Computed values

* monoclinic Co$_{2}$Ge$_{3}$O$_{8}$(100) surface (C2/m), 4.8 Å film: r2SCAN surface energy 0.70 J/m2
* monoclinic EuCa$_{2}$SnPb$_{3}$ (C2/c): PBEsol density of states within about 0.4 eV of the Fermi level 1.167 states/eV per atom, spin polarisation near the Fermi level 57.82 %, largest spin moment on one atom 6.915 μB, energy of mixing from EuCa2Sn4 and EuCa2Pb4 in the Immm structure 0.690 meV/atom
* tetragonal BaNb$_{7}$O$_{9}$ (P4/mmm), selenium substitutional on oxygen (site 1 of 4), 1 in 18: HSE06 density of states within about 0.4 eV of the Fermi level 0.152 states/eV per atom
* Sn2As2Te5 (P-3m1): HSE06 calculated widest gap near the Fermi level 0.284 eV, calculated gap between filled and empty levels 0.284 eV
* Rb2MgFeH6 (P-3m1): HSE12s calculated smallest direct gap 4.417 eV
* orthorhombic YSc$_{4}$Hf (Amm2): r2SCAN density of states within about 0.4 eV of the Fermi level 1.453 states/eV per atom
* La2Cu3Ga4Al (P-4m2), neutral Ga vacancy (site 2 of 3), 30-atom cell: r2SCAN mean outward shift of the defect site's first shell of neighbours -0.025 Å, largest shift of a host atom 0.173 Å
* rhombohedral SrIn$_{2}$P$_{2}$(11-20) surface (R-3m), 4.1 Å film: r2SCAN electron affinity 2.53 eV
* tetragonal ZrNbN(100) surface (P4/nmm), 8.2 Å film: r2SCAN density of states within about 0.2 eV of the Fermi level 0.650 states/eV per atom
* orthorhombic HfB(001) surface (Cmcm), 11.2 Å film: HSE06 calculated band gap 0.00 eV [experiment: bulk HfB (cubic, Fm-3m): band gap 0 eV (a metal, no gap)]
* Ti2Ni3Si4 (P21/c), Zr substituting for Ti, 1 in 8: HSE06 substitution energy -0.39 eV
* trigonal LaIrCoO$_{6}$(11-20) surface (P312), 10.1 Å film: r2SCAN+rVV10 (remark: doubtful: the run may have ended in a false, metastable or unconverged electronic or spin state) work function 5.98 eV